First-principles data

Compound	Space group	System	Method	Density of electronic states g(E) within roughly 0.4 eV on either side of the Fermi level [states/eV per atom]
Mg4Pd3	R-3, no. 148	neutral palladium on the magnesium site (next to 7 Mg and 7 Pd), 28-atom supercell	DFT (PBEsol)	0.397